Compound & Space group & Theory & Result & experiment \\
\hline
ScFeCoSi₂ & I-4m2 & DFT (r2SCAN) & density 5.29 g/cm³; energy above competing phases 51 meV/atom; cohesive energy 5.14 eV/atom; states at Fermi level 0.43 per eV per atom & - \\
CsY₃Zn₄Te₂ & R-3m & DFT (r2SCAN) & density 5.50 g/cm³; energy above competing phases 37 meV/atom; cohesive energy 3.25 eV/atom; states at Fermi level 0.37 per eV per atom & - \\
SnP₂S₆ & C2 & r²SCAN+rVV10 & density 3.00 g/cm³; energy above competing phases -43 meV/atom; cohesive energy 3.59 eV/atom; states at Fermi level 0.00 per eV per atom & - \\
SrSnSe2 & Cc & optB86b-vdW & density 5.16 g/cm³ & - \\
HfMoNi6 & P-6m2 & DFT (r2SCAN) & density 10.80 g/cm³; energy above competing phases 40 meV/atom; cohesive energy 5.23 eV/atom; states at Fermi level 0.62 per eV per atom & - \\
ZrCoBN & P4/nmm & DFT (r2SCAN) & density 7.20 g/cm³; cohesive energy 6.42 eV/atom; states at Fermi level 0.575 per eV per atom & - \\
LiBaAuSb2 & P4/nmm & DFT (PBE) & density 7.29 g/cm³; energy above competing phases 65 meV/atom; cohesive energy 3.06 eV/atom; states at Fermi level 0.38 per eV per atom & - \\
BaMg3Al2 & P6/mmm & DFT (PBEsol) & density 2.85 g/cm³; states at Fermi level 0.55 per eV per atom & - \\
Tl₂HgSnS₄ & I-42m & DFT (r2SCAN) & density 6.74 g/cm³; energy above competing phases 16 meV/atom; cohesive energy 2.89 eV/atom & density 6.876 g/cm³ (tetragonal, calculated from X-ray cell) \\
CsLiHgS2 & P3m1 & r²SCAN+rVV10 & density 5.19 g/cm³; cohesive energy 2.86 eV/atom & - \\
NaLi2Ir & Fm-3m & DFT-LDA & density 6.68 g/cm³; states at Fermi level 0.21 per eV per atom & - \\
TaNiSi & Pnma & DFT (r2SCAN) & density 11.19 g/cm³; energy above competing phases -66 meV/atom; cohesive energy 6.47 eV/atom; states at Fermi level 0.53 per eV per atom & - \\